Computed values

We ran r2SCAN+rVV10 on trigonal PbCdZnCl6 [P-31c, No. 163] and found that its occupied Zn 3d band center relative to the valence band maximum is -5.37 eV, its number of 3p electrons per chlorine atom in filled states is 5.6 and its occupied Cl 3p band center relative to the valence band maximum is -1.93 eV.
We ran r2SCAN+rVV10 on monoclinic NpSe2Br2 [C2/m, No. 12] and found that its occupied Br 4p band center relative to the valence band maximum is -2.52 eV.
We ran r2SCAN+rVV10 on rhombohedral Ba3MgUS6 [R-3c, No. 167] and found that its occupied S 3p band center relative to the valence band maximum is -2.75 eV.
We ran r2SCAN+rVV10 on orthorhombic EuAg2SnSe4 [I222, No. 23] and found that its occupied Sn 5s band center relative to the valence band maximum is -9.45 eV, its number of 5p electrons per tin atom in filled states is 2.1, its number of 4p electrons per selenium atom in filled states is 4.7 and its occupied Se 4p band center relative to the valence band maximum is -3.85 eV.
We ran r2SCAN+rVV10 on Sr2LaAgTe4 [P2/m] and found that its occupied Te 5s band center relative to the valence band maximum is -10.35 eV, its number of 5p electrons per tellurium atom in filled states is 5.0 and its occupied Te 5p band center relative to the valence band maximum is -1.95 eV.
We ran r2SCAN+rVV10 on orthorhombic CuAsSe2 [Pnma, No. 62] and found that its occupied Se 4p band center relative to the valence band maximum is -3.76 eV.
When orthorhombic KLuBeTe3 [Cmcm, No. 63] is calculated with r2SCAN+rVV10, the occupied Te 5s band center relative to the valence band maximum is -10.73 eV, the number of 5p electrons per tellurium atom in filled states is 4.6 and the occupied Te 5p band center relative to the valence band maximum is -2.23 eV.
We ran r2SCAN+rVV10 on orthorhombic KGdCdTe3 [Cmcm, No. 63] and found that its occupied Cd 4d band center relative to the valence band maximum is -8.52 eV, its number of 5s electrons per tellurium atom in filled states is 1.8, its occupied Te 5s band center relative to the valence band maximum is -10.41 eV, its number of 5p electrons per tellurium atom in filled states is 4.8 and its occupied Te 5p band center relative to the valence band maximum is -1.77 eV.
We ran r2SCAN+rVV10 on rhombohedral Hg3In2S6 [R3, No. 146] and found that its occupied S 3p band center relative to the valence band maximum is -2.45 eV.
When orthorhombic KNd2CuS4 [Cmcm, No. 63] is calculated with r2SCAN, the occupied S 3p band center relative to the valence band maximum is -2.69 eV.
When In3AsTeSe2 [Cm] is calculated with r2SCAN+rVV10, the occupied As 4p band center relative to the valence band maximum is -2.65 eV, the number of 5s electrons per tellurium atom in filled states is 1.7, the occupied Te 5s band center relative to the valence band maximum is -10.93 eV, the number of 5p electrons per tellurium atom in filled states is 4.2, the occupied Te 5p band center relative to the valence band maximum is -2.46 eV and the number of 4p electrons per selenium atom in filled states is 4.5.
When monoclinic Rb2PaBr4Cl2 [C2/m, No. 12] is calculated with r2SCAN+rVV10, the occupied Br 4p band center relative to the valence band maximum is -3.50 eV, the number of 3p electrons per chlorine atom in filled states is 5.4 and the occupied Cl 3p band center relative to the valence band maximum is -4.08 eV.